First-principles data

## TiW3C2Si2 (space group P3m1)
HSE12s+SOC results
density of states within about 0.2 eV of the Fermi level: 0.342 states/eV per atom

## GeSi11 (space group P3m1)
HISS results
theoretical band gap: 1.2 eV

## 27R-SiC (space group R3m), uniaxial strain ∥ [1-100]: +3%, transverse dimensions constant
DFT-PBEsol results
lowest optical phonon at the zone centre (negative if imaginary): 96.93 cm⁻¹

## ordered In0.5Ga0.5P0.25Sb0.75 (space group Cm), at p = 1.5 GPa
DFT-HSE06 results
theoretical smallest direct gap: 0.785 eV

## Hg3SSe2 (space group P3m1)
PBE0 results
remark: doubtful: the k-mesh, or the interpolation on it, may be too coarse
theoretical band gap: 0.6 eV

## IrAg3 intermetallic (space group Pm-3m)
DFT-PBEsol results
phonon-limited resistivity at 300 K: 9 μΩ cm

## Ca2Au3Ga intermetallic (space group Pmm2)
DFT-r2SCAN results
lowest optical phonon at the zone centre (negative if imaginary): 47.21 cm⁻¹

## calcium lanthanum indium nitride (CaLa2InN) (space group P4/mmm)
DFT-PBEsol results
density of states within about 0.4 eV of the Fermi level: 0.534 states/eV per atom
highest zone-centre vibration of the computed cell: 361.2 cm⁻¹

## Cs2TeCl4I2 (space group I4/m)
DFT-r2SCAN results
remark: without LO-TO splitting
top optical phonon: 260 cm-1

## HfNiCuIn (space group F-43m), -1% biaxial strain in the (001) plane
HISS+SOC results
theoretical band gap: 0.0 eV

## SrCuIn3 intermetallic (space group I4mm), with the lattice vectors of LaCuIn3
MS-PBEl results
density of states within about 0.2 eV of the Fermi level: 0.349 states/eV per atom

## ordered AgAlSe1.5S0.5 (space group C2)
DFT-r2SCAN results
remark: doubtful: two programs disagree under PBEsol
Poisson's ratio (Hill average): 0.357
longitudinal speed of sound in a polycrystal: 4.150 km/s

## ordered Cd0.25Zn0.75Se0.25Te0.75 (space group R3m), at p = 2 GPa
DFT (LDA) results
theoretical smallest direct gap: 0.754 eV

## Ti6FeRuRh4 (space group I4/mmm)
DFT-r2SCAN results
volume: 14 Å³/atom

## strontium magnesium platinum germanide (SrMgPtGe2) (space group I-4m2), (001)-plane biaxial strain: +1.5%
HSE12 results
density of states within about 0.2 eV of the Fermi level: 0.256 states/eV per atom
energy relative to the unstrained cell: 3.963 meV/atom
mean in-plane stress, positive in tension: 2.030 GPa

## calcium yttrium phosphide (CaY2P) (space group R-3m)
DFT-PBEsol results
elastic Debye temperature: 246.0 K